First-principles data

formula  system  functional  remark  E_B(O 1s) (adsorbate-free surface E_vac = 0, calibrated to one experimental line) [eV]  O 1s chemical shift referenced to the substrate's own O 1s line [eV]
α-cristobalite SiO2(101) with 4.9 single silanols per nm²  surface O atom (bonded to Si, and to Al of the adsorbate; 0.4 Å below the adsorbate-free surface's top heavy atom) beside the adsorbed product of the step Al-O-H* + HfCl4 → Al-O-HfCl3* + HCl (earlier: AlMe3 monomer binds at O-H and loses Me as CH4, then H2O replaces the grafted group's Me with OH, releasing CH4 (twice)), coverage 0.61 per nm²  HSE06 ΔSCF on r²SCAN+rVV10 geometries  its lab check passed, but had no case like this; the product may have lower forms  536.89  -1.06